PBE run on ordered YSc0.5Al0.25In0.25N2 (space group #6) finished: formation energy = -1.4 eV atom⁻¹
r²SCAN run on HfZr2S6 (space group #164) finished: formation energy = -1.5 eV atom⁻¹